1. thortveitite-type In2Ge2O7: a calculation of effective masses (r2SCAN on HSE06's structure, without spin-orbit coupling) holes' distance to the next band at their edge 0.39 eV
2. Zr3GeO8 (I-42m, tetragonal): a calculation of effective masses (r2SCAN on HSE06's structure, without spin-orbit coupling) holes' distance to the next band at their edge 0.00 eV
3. Ge3W4S11 (P-3, trigonal): r2SCAN+rVV10 holes' distance to the next band at their edge 0.70 eV, holes' least distance to the next band, among the states near their edge 0.43 eV, distance from the holes' edge to the other spin's 0.00 eV
4. LiGaO2 (Pmc21): a calculation of effective masses (r2SCAN on HSE06's structure, without spin-orbit coupling) holes' distance to the next band at their edge 0.04 eV
5. AlSi4C4N (R3m, rhombohedral): r2SCAN+rVV10 holes' distance to the next band at their edge 0.00 eV, holes' least distance to the next band, among the states near their edge 0.00 eV, distance from the holes' edge to the other spin's 0.00 eV
6. Ba3GeO4 (Pmn21): a calculation of effective masses (r2SCAN on HSE06's structure, without spin-orbit coupling) holes' distance to the next band at their edge 0.00 eV
7. TeO2 (Pbca, orthorhombic): a calculation of effective masses (r2SCAN on HSE06+D3's structure, without spin-orbit coupling) holes' distance to the next band at their edge 0.17 eV
8. Ca2As2O7 (Imma): a calculation of effective masses (r2SCAN on HSE06's structure, without spin-orbit coupling) holes' distance to the next band at their edge 0.37 eV